When FeAlO(PO4) in P21/c, #14 is calculated with r²SCAN+U and HSE06, the high-frequency dielectric constant is 2.57, the ionic dielectric constant ε_ion is 3.10, the index of refraction (n) is 1.60, the n_max − n_min is 0.030, the below-gap reflectance is 0.054 and the electronic polarizability volume is 8.41 Å³ per formula unit.
When Y3ScO6 in R-3, #148 is calculated with r2SCAN, the high-frequency dielectric constant is 3.86, the ionic dielectric constant ε_ion is 9.25, the index of refraction (n) is 1.96, the n_max − n_min is 0.020, the below-gap reflectance is 0.106 and the electronic polarizability volume is 16.4 Å³ per formula unit.
We ran r²SCAN and r²SCAN+rVV10 on zinc triflate in R-3, #148 and found that its high-frequency dielectric constant is 2.26, its ionic dielectric constant ε_ion is 1.67, its index of refraction (n) is 1.50, its n_max − n_min is 0.025, its below-gap reflectance is 0.040 and its electronic polarizability volume is 14.8 Å³ per formula unit.
When thorium triselenide in P21/m, #11 is calculated with r²SCAN and r²SCAN+rVV10, the high-frequency dielectric constant is 6.44, the ionic dielectric constant ε_ion is 3.63, the index of refraction (n) is 2.54, the n_max − n_min is 0.423, the below-gap reflectance is 0.189 and the electronic polarizability volume is 17.9 Å³ per formula unit.
We ran r²SCAN+U+rVV10 and HSE06 on Mn2SiO3(OH)2·H2O in Pca21 and found that its high-frequency dielectric constant is 2.84, its ionic dielectric constant ε_ion is 4.61, its index of refraction (n) is 1.69, its n_max − n_min is 0.023, its below-gap reflectance is 0.065 and its electronic polarizability volume is 11.0 Å³ per formula unit. Experiment gives it a refractive index of 1.688 (nchwaningite, at 589 nm, middle principal value).
We ran r2SCAN on pseudobrookite-type Sc2TiO5 and found that its high-frequency dielectric constant is 4.44, its ionic dielectric constant ε_ion is 16.9, its index of refraction (n) is 2.11, its n_max − n_min is 0.065, its below-gap reflectance is 0.127 and its electronic polarizability volume is 12.7 Å³ per formula unit.
We ran r²SCAN and HSE06 on silver chromium diselenide in R3m, #160 and found that its high-frequency dielectric constant is 11.4, its ionic dielectric constant ε_ion is 9.93, its index of refraction (n) is 3.38, its n_max − n_min is 0.273, its below-gap reflectance is 0.295 and its electronic polarizability volume is 14.8 Å³ per formula unit.
We ran HSE06 on MoFeGe in F-43m, #216 and found that its high-frequency dielectric constant is 27.5, its index of refraction (n) is 5.25, its n_max − n_min is 0.000, its below-gap reflectance is 0.462 and its electronic polarizability volume is 9.32 Å³ per formula unit.
We ran r2SCAN on Ba2MgTeO6 in Fm-3m, #225 and found that its high-frequency dielectric constant is 3.75, its ionic dielectric constant ε_ion is 10.6, its index of refraction (n) is 1.94, its n_max − n_min is 0.000, its below-gap reflectance is 0.102 and its electronic polarizability volume is 15.4 Å³ per formula unit.
When GaSeF in Pnnm, #58 is calculated with r²SCAN and r²SCAN+rVV10, the high-frequency dielectric constant is 4.60, the ionic dielectric constant ε_ion is 4.96, the index of refraction (n) is 2.15, the n_max − n_min is 0.463, the below-gap reflectance is 0.133 and the electronic polarizability volume is 7.48 Å³ per formula unit.
We ran HSE06 on TlMnP3O9 in Pnma and found that its high-frequency dielectric constant is 2.57, its index of refraction (n) is 1.60, its n_max − n_min is 0.028, its below-gap reflectance is 0.054 and its electronic polarizability volume is 17.5 Å³ per formula unit.
When RbLi(NH2)2 in Pnma, #62 is calculated with HSE06, the high-frequency dielectric constant is 2.70, the index of refraction (n) is 1.64, the n_max − n_min is 0.029, the below-gap reflectance is 0.059 and the electronic polarizability volume is 7.08 Å³ per formula unit.